crystal & case & functional & remark & Arrhenius E$_{des}$ for intact molecular desorption at 250 °C [eV] & log10 k$_{des}$ (k$_{des}$ in s⁻¹) for desorption of the intact molecule at 150 °C & log10 k$_{des}$ (k$_{des}$ in s⁻¹) for desorption of the intact molecule at 250 °C & log10 k$_{des}$ (k$_{des}$ in s⁻¹) for desorption of the intact molecule at 350 °C & log10 k$_{des}$ (k$_{des}$ in s⁻¹) for desorption of the intact molecule at 450 °C \\
\hline
amorphous SiO$_2$ after drying, with exposed, strained Si and a free OH coverage of 1.4 per nm² & (cyclopentadienyl)tris(dimethylamido)hafnium adsorbed, slab cell with a surface area of 1.45 nm² & transition-state theory on ωB97M-V//r²SCAN+rVV10 & not checked against measurements; one patch of a glass that a learned potential made; the adsorbed molecule has a nearly broken bond; the slab has a lower form & 3.57 & -19.3 & -11.1 & -5.6 & -1.7 \\